| Formula | Case | Theory | Remark | Result |
|---|---|---|---|---|
| Co(CO)(ads) → Co(ads) + CO(ads) on CoSi₂(110) with mixed Co/Si termination | - | RPBE//rev-vdW-DF2 | this method puts whole depositions too far uphill | energy of reaction with all species adsorbed separately -0.23 eV |
| GaN(0001), with OH on three in four of the top Ga atoms and H2O on the rest | band of the torsion of OH bonded to Ga (mixed with the Ga-O stretch of OH2 bonded to Ga; the 3rd highest in wavenumber of 4 such; 2 modes per cell), 1.0 nm² cell | rev-vdW-DF2 | not checked against measurements; the slab has an unscreened polarization field | infrared band strength per cell for out-of-plane polarisation 0.9 km/mol |
| a-In–Ga–Zn–O with cation ratio In:Ga:Zn = 1:2:1 | Ga atom (neighbours O at 1.81, 1.84 and 1.86 Å; nearest metal Zn at 2.86 Å; 3.18 Å from the defect) with the most spin in its sphere at an O vacancy holding one H (charge 0; as H on metal; the missing O was bonded to 1 In, 1 Ga and 1 Zn; nearest metals Ga at 1.8 Å, In at 2.1 Å, Zn at 2.5 Å, Ga at 2.9 Å and Zn at 3.1 Å) | r2SCAN meta-GGA | not checked against measurements; a learned potential made the glass; it may ionize in a larger cell; this method's Ga and In couplings were 30 to 70% too small in two measured radicals; the isotropic part lacks core polarization; this form is never the stable one in HSE06 | isotropic hyperfine coupling a_iso of gallium-69 1057 MHz; principal ⁶⁹Ga hyperfine coupling constant of smallest magnitude 1002 MHz; ⁶⁹Ga hyperfine coupling A_yy (intermediate-magnitude principal value) 1006 MHz; ⁶⁹Ga hyperfine principal value (largest in magnitude) 1165 MHz |
| B at the coincidence interface of Ir(111) with Ti-terminated TiN(111) | one solute atom per 1.02 nm², matched at 16:13 surface cells, rotated by 13.9°, TiN strained by 0.8% and 0.8% | r2SCAN meta-GGA | not checked against measurements; an idealized interface, with no sites tried inside the TiN; the conductor would break within itself first | E_seg^FS, interstitial solute from bulk Ir to the Ir fracture surface (negative = bound) -1.39 eV |
| extra In atom in H-free amorphous silicon oxycarbide with 9% C | most stable site in each amorphous cell, cell-averaged | HSE06 on r2SCAN geometries | not checked against measurements; the glass is a bond-switching model; charge or spin leaves the guest in some cells | charge-state transition level (+/0) referenced to the VBM 4.47 eV |
| gas-phase dissociative electron attachment e⁻ + CoEt(CO)3 → CoEt(CO)2⁻ (rearranged) + CO | - | B2GP-PLYP-D3(BJ)//ωB97X-D3(BJ) | not checked against measurements; the double hybrid and the other functionals disagree | thermochemical onset at 0 K 2.12 eV |
| gas-phase dissociation TaCl4(OMe) → TaCl4 + OCH3 | - | PBE0-D3(BJ)//ωB97X-D3(BJ) | not checked against measurements | D_0 3.92 eV |
| an O vacancy in amorphous Ga-Zn oxide (Ga:Zn = 1:5) | 150-atom sample no. 7 | HISS + transition-state theory with r2SCAN prefactors | a learned potential made the glass; not checked against measurements; corrected for the glass's own relaxation | E_a of defect diffusion in charge state +2, 100–400 °C 1.69 eV; log₁₀(D₀ / cm² s⁻¹) for charge state +2, 100–400 °C -1.5 |